DFT results

Compound, Space group, Method, Remark, E_form [eV per atom], measured
GeS2, I4/mcm, hybrid DFT (HSE06), -, 0.07, GeS2 (phase not stated): formation enthalpy = -125.4 kJ/mol (298 K)
Rb3LuBr5Cl, P1, r2SCAN+D4, doubtful: it includes the strain energy of another functional's geometry, -2.25, -
CdGeN2, R3m, DFT (LDA), doubtful: it includes the strain energy of another functional's geometry, -0.06, -
La2NBi, P4/nmm, hybrid DFT (HSE06), -, -1.41, -
In2PSb, C2/m, PET-OMAD-S (machine-learned potential), -, -0.01, -
CaScPt2Zn, I-4m2, DFT (LDA), doubtful: it includes the strain energy of another functional's geometry, -0.86, -
In2TaNbO8, P2, DFT (r2SCAN), -, -2.57, -
CsNa2Au3Bi2, R-3m, AM05, -, -0.28, -
BaAu2P2, P21/m, DFT (r2SCAN), -, -0.55, -
MgCu2GeTe3Se, Cm, DFT (PBEsol), -, -0.28, -
CsNaCrCl6, P312, r2SCAN+rVV10, -, -1.64, -
Zr2Nb2CN3, Cmmm, DFT (r2SCAN), -, -1.37, -
Zr2NbCN, C2, DFT (r2SCAN), -, -1.11, -
Rh3CuTi4, P4/mmm, SCAN, doubtful: it includes the strain energy of another functional's geometry, -0.69, -
wurtz-stannite AgCd2GaSe4, Pmn21, r2SCAN+D4, -, -0.63, -
WMnIrRh, I-4m2, PET-OMat-S (machine-learned potential), not the ground state, -0.24, -